Calculated properties

Hf₆O (hafnium oxide) (space group P3̄1c) by r2SCAN => formation energy -0.86 eV/atom
Lu₂O₂S (space group Ima2) by PBEsol+D3 (remark: doubtful: the result may have an error that comes from the set-up or the analysis) => mean electron effective mass 0.87 m_e
ordered Sb₂S₁.₅Te₁.₅ (space group Cm), two-dimensional crystal, layer count 2 by MACE-MPA-0+D3(BJ) (machine-learned potential) => cleavage energy 0.44 J/m2
ordered Ge₀.₂₅Sn₀.₂₅Si₀.₅O₂ (space group Immm) by MACE-MPA-0 (machine-learned potential) => bulk modulus 233 GPa
Cu₂TlTe₂ (copper thallium telluride) (space group I4/mmm), (1 0 1) surface plane, 11.7-Å-thick slab by PBE => surface energy 0.19 J/m2
HfSTe (space group P3m1), sheet, 3 layers by PBE+D3(BJ) => mean distance to the nearest neighbour 2.652 Å, height between the outermost atoms 15.73 Å, mean spacing of the layers 6.247 Å
ordered SrZr₀.₅Ti₀.₅O₃ (space group I4/m) by PBE => calculated smallest direct gap 2.625 eV
GeNiPtSi (space group Pmn2₁), (1 0 0) surface plane, 3.6-Å-thick slab by PBEsol => mean distance to the nearest neighbour 2.366 Å, distance between the film's outermost nuclei 2.958 Å, shortest distance between two atoms 2.326 Å
In2GaP2Bi (space group P3m1), Si substituting for Bi, 1 in 4 by LAK (remark: doubtful: it includes the strain energy of another functional's geometry) => substitution energy 0.04 eV
LaMnAs (lanthanum manganese arsenide) (space group P4/nmm) by SevenNet-0 (machine-learned potential) => shear modulus (Hill average) 19.38 GPa, Young's modulus (Hill average) 51.48 GPa, elastic constant C11 72.53 GPa, elastic constant C12 34.24 GPa, elastic constant C13 37.86 GPa, elastic constant C33 86.58 GPa
sodium carbide (space group I4₁/acd), (1 1 0) surface plane, 4.7-Å-thick slab by PBE0@PBE => electron affinity 0.47 eV
Ge3Si3N8 (space group C2), Ga substituting for Ge (site 2 of 2), 1 in 6 by LDA => lattice constant a 9.303 Å, lattice constant b 6.641 Å, lattice constant c 6.541 Å, mean distance from the doped site to its 4 nearest neighbours 1.877 Å, change in volume per atom 0.736 %
ordered Li₂GeSe₂.₅S₀.₅ (space group P1) by PBE => density 3.498 g/cm³, mean distance to the nearest neighbour 2.409 Å, lattice constant a 6.731 Å, lattice constant b 6.912 Å, lattice constant c 7.195 Å, mean distance from S to its 4 nearest neighbours 2.487 Å
Li₂O₆PTa (space group R3), neutral P vacancy defect (VP), 40-atom supercell by AM05 (remark: doubtful) => net spin moment of the cell 0.002 μB, largest spin moment on one atom 0.000 μB
Bi₃SbSeTe₅ (space group Cm), two-dimensional crystal, layer count 2 by HSEsol (remark: doubtful) => ionization energy 5.55 eV
NaSb (sodium antimonide) (space group P2₁/c), (0 0 1) surface plane, 11.0-Å-thick slab by PBEsol => electron affinity 2.69 eV
Al₃La₃N₂O₆ (space group Cm), neutral Al vacancy defect (VAl) (3-fold site), 28-atom supercell by PBE+D3 => net spin moment of the cell 1 μB, largest spin moment on one atom 0.350 μB
TiMoC (titanium molybdenum carbide) (space group P3m1) by PET-OMat-S (machine-learned potential) (remark: without LO-TO splitting) => highest zone-center phonon frequency 680 cm-1
Sn2SSe3 (space group P3m1), Bi substituting for Sn (next to 6 Se), 25% Bi by PBE+D3(BJ) => calculated gap between filled and empty levels 0.000 eV
MnFePdSi (manganese iron palladium silicide) (space group F4̄3m) by MACE-MPA-0 (machine-learned potential) => lowest optical phonon at the zone centre (negative if imaginary) 166.3 cm⁻¹
ordered TaSe₁.₅S₀.₅ (space group P3m1), neutral Ta vacancy defect (VTa) (next to 6 Se), 24-atom supercell by r2SCAN => density of states within about 0.4 eV of the Fermi level 0.481 states/eV per atom
CrMnSe₂ (chromium manganese selenide) (space group P3̄m1), (101̄0) surface plane, 9.9-Å-thick slab by PBE (remark: not the ground state) => surface energy 0.52 J/m2
ZrNiSi₂ (zirconium nickel silicide) (space group Pmn2₁), (1 0 0) surface plane, 9.7-Å-thick slab by PBE => density of states within about 0.2 eV of the Fermi level 0.428 states/eV per atom
MoSTe (space group R3m) by PET-OMat-S+D3(BJ) (machine-learned potential) => volume 20.1 Å³/atom